Calculated properties

r2SCAN gives monoclinic Al$_2$W$_3$GeSi$_3$ (100) (space group C2) a γ$_{surf}$ of 2.30 J m-2.